- Ti6PtSn [Pm-3], gold at the platinum position (AuPt), 1 in 4: rev-vdW-DF2 DOS near E_F (about ±0.4 eV) 1.189 states/eV per atom
- rubidium hydrogen sulfide [R3m], (11-20) surface, 15.5 Å film: GGA-PBEsol (remark: doubtful: this method may have relaxed the cell to another structure than the given one) ionization energy 4.60 eV
- BaAgCrTe3 [P2_1/m], (010) surface, 8.5 Å film: vdW-DF2 net magnetic moment μ 0.50 μ_B/atom
- Mg2CdHgTe4 [I-4]: TASK calculated widest DOS gap near the Fermi level E_F 2.263 eV, calculated highest occupied to lowest unoccupied eigenvalue gap 2.263 eV
- Pd7Ni [Fm-3m], neutral interstitial hydrogen (H(i)), 32-atom cell: r²SCAN DOS near E_F (about ±0.4 eV) 1.195 states/eV per atom, spin polarization ratio near the Fermi energy -43.69 %, largest local magnetic moment (spin contribution) 1.159 μ_B
- Ga2Al3BN6 [R3], neutral boron vacancy (VB), 48-atom cell: MVS net spin magnetization integrated over the cell 3.001 μ_B, largest local magnetic moment (spin contribution) 0.495 μ_B
- LiCa2TcH6 [Fm-3m], neutral H vacancy, 40-atom cell: GGA-PBEsol net spin magnetization integrated over the cell 1 μ_B, largest local magnetic moment (spin contribution) 0.096 μ_B
- Mo2Ge3 [C2/m], (001) surface, 8.0 Å film: HSE calculated bandgap 0.00 eV
- Sc2ZrAl6 [P6/mmm], tantalum at the zirconium position (TaZr), 1 in 6: r2SCAN+SOC DOS near E_F (about ±0.4 eV) 0.360 states/eV per atom
- BaPbMgN6Ge6O6 [R3]: GGA-PBEsol directionally averaged hole effective mass (harmonic mean) 2.316 m_e, enthalpy of mixing ΔH_mix from the R-3 end members Ba2MgN6Ge6O6 and Pb2MgN6Ge6O6 2.647 meV per atom
- La2PdO2 [I4/mmm], (100) surface, 5.9 Å film: r2SCAN+D3(BJ)-ATM WF 2.73 eV
- Ca4AlSn3 [I4/mcm], (101) surface, 8.0 Å film: HSE WF 3.30 eV
- ordered Cd0.6Zn0.4Te [Cm], (010) surface, 6.7 Å film: r2SCAN+rVV10 electron affinity (EA) 3.54 eV
- CoAlCl6 [C2]: SevenNet-l3i5 (machine-learned potential) (remark: doubtful: it includes the strain energy of another functional's geometry) E_f -0.99 eV/atom
- YCuP [I4_1md], (110) surface, 6.9 Å film: mTASK calculated bandgap 0.00 eV
- HfAs [Cmcm], (001) surface, 17.5 Å film: BEEF-vdW WF 3.50 eV
- Nb5B2As [Fmmm], neutral N interstitial, 32-atom cell: GGA-PBEsol DOS near E_F (about ±0.4 eV) 0.340 states/eV per atom
- Cs3CdCl5 [I4/mcm], neutral cadmium vacancy (VCd), 36-atom cell, from the pure elements: HSE (remark: doubtful: it includes the strain energy of another functional's geometry) E_form 5.13 eV
- MgInAl [P4/nmm], (100) surface, 7.7 Å film: SevenNet-0 (machine-learned potential) surface energy σ 0.51 J m⁻²
- SrRhPdP2 [I-4m2]: r2SCAN-L DOS near E_F (about ±0.4 eV) 0.607 states/eV per atom
- ordered Mg0.2Hg0.8Te [Cm], gallium at the mercury position (GaHg) (site 3 of 4), 1 in 12: LDA (remark: doubtful: it includes the strain energy of another functional's geometry) substitution energy E_sub -0.18 eV
- Mg2Ge2S3Te3 [Cm]: GGA-PBEsol E_f -0.40 eV/atom
- Ca3Pd4Sn2 [C2/m], silicon at the tin position (SiSn), 1 in 8: GAM (remark: doubtful: it includes the strain energy of another functional's geometry) substitution energy E_sub 0.18 eV
- MoPd4 [I4/m], neutral molybdenum-on-palladium antisite defect (MoPd), 30-atom cell, Mo-rich: GGA-PBEsol E_form 0.39 eV
- NiPtAl [Pnma]: mBEEF DOS near E_F (about ±0.4 eV) 0.479 states/eV per atom, enthalpy of mixing ΔH_mix from the Pnma end members Pt2Al and Ni2Al -46.46 meV per atom
- TaNbRu4Co2 [Pmm2], lead at the tantalum position (PbTa), 1 in 4: r2SCAN+rVV10 DOS near E_F (about ±0.4 eV) 1.071 states/eV per atom
- FeCo5Zn2 [I4/mmm]: GGA-PBEsol frequency of the lowest Γ-point optical mode (negative values denote imaginary frequencies) 155.3 cm-1
- GdCuS2 [P2_1/c], (100) surface, 12.5 Å film: r²SCAN surface energy σ 1.00 J m⁻²
- Mg2Zn2Se3Te [Cm], (010) surface, 10.4 Å film: HSE mean distance to the closest neighbouring atom 2.490 Å, film thickness t from the outermost nuclear positions 9.101 Å, minimum interatomic distance 2.381 Å
- In2Ga3AsSb4 [Imm2], (100) surface, 8.7 Å film: HSE03 ionization energy 4.79 eV
- Sc3S4 [P-1], selenium at the sulfur position (SeS) (4-fold site), 1 in 16: LDA (remark: doubtful: it includes the strain energy of another functional's geometry) substitution energy E_sub 0.70 eV
- Sb4Te3 [R-3m], sulfur at the tellurium position (STe) (3-fold site), 3.7% S: HSE (remark: doubtful) calculated widest DOS gap near the Fermi level E_F 0.255 eV, calculated highest occupied to lowest unoccupied eigenvalue gap 0.255 eV